Ca3AsPO8 (space group R3m); GGA-PBEsol; volume 12.0 Å³ per atom